Calculated properties

According to r²SCAN, Y4Ag3Hg [P4/mmm] has a formation energy of -0.42 eV/atom.
According to r²SCAN, Pt6GaGe [I-42m] has a density of states within about 0.2 eV of the Fermi level of 0.528 states/eV per atom.
According to CAM-B3LYP, Ba2InGaO5 [Cm] (+1% biaxial strain in the (001) plane) has a calculated smallest direct gap of 6.652 eV.
According to DD-PBE0, HfTeHI [R3m] has a calculated band gap of 1.97 eV.
According to HSE, GaAl3N3As [P3m1] has a density of states within about 0.2 eV of the Fermi level of 0.042 states/eV per atom.
According to r²SCAN, Ti5In4Ga [P4/mmm] has a volume of 18.3 Å³/atom.
At the CHGNet 0.3.0+D3(BJ) (machine-learned potential) level, Sr3GeO [Pnma] (+0.75% biaxial strain in the (001) plane) shows an energy relative to the unstrained cell of 0.398 meV/atom and a mean in-plane stress, positive in tension of 0.372 GPa.
According to r2SCAN+SOC, Y2Pt3PdSn2 [P3m1] has a formation energy of -1.03 eV/atom.
At the HSE level, Lu3ScGe4 [Cm] (+2% equibiaxial strain in (010)) (remark: doubtful: the average over energy may be far from the value at the Fermi level itself, and can even change the other way) shows a density of states within about 0.2 eV of the Fermi level of 0.370 states/eV per atom.
At the HISS level, TaZrSe2 [P63/mmc] shows a bulk modulus of 102 GPa.
According to PBEsol+D3(BJ), CuCN2 [R-3m] has a density of states within about 0.2 eV of the Fermi level of 0.501 states/eV per atom and a mean Fermi velocity of 3.808 10⁵ m/s.
At the DFT-LDA level, MoWB [P4/mbm] shows a volume of 11.8 Å³/atom.